First-principles data

formula; space group; system; theory; result
alpha-quartz silicon(IV) oxide; P3_221; nearest-neighbor Sn_Si–Li_i pair, q = 0, S = 1/2, approximately C1 symmetry; PBEsol on HSE06 geometries; "net spin on all the Li atoms 0.00 electrons; net spin on all the O atoms 0.55 electrons; net spin on all the Si atoms 0.02 electrons; net spin on all the Sn atoms 0.43 electrons"
MgO (magnesium monoxide); Fm-3m; nearest-neighbor Li_Mg–v_Mg pair, charge state 0, total spin 1/2, approximate point group C2v; HSE; "net spin on all the Li atoms 0.01 electrons; net spin on all the Mg atoms -0.01 electrons; net spin on all the O atoms 1.00 electrons"